Computed values

r2SCAN+rVV10 predicts that F$_{2}$ on the bare cobalt (0001) surface (coverage 1.19 per nm², reacted: split into 2 × F (on Co), 1 F-F bond opened) has a shortest bond from adsorbate F to surface Co of 2.00 Å.